Computed values

Formula; System; Functional; Remark; ¹⁷O quadrupole coupling constant (C_Q) [MHz]; Electric field gradient asymmetry parameter
amorphous InGaZnO4 of low density (5.24 g/cm³); O atom (bonded to 2 In and 2 Zn at 1.99 to 2.63 Å), defect-free, quenched sample 7; r²SCAN; "such values missed their lab check; a learned potential made the glass"; 2.12; 0.64